PBEsol run on SiGe (P3m1) finished: volume = 21 Å³/atom
r2SCAN run on Nb2CS MAX phase finished: volume = 14 Å³/atom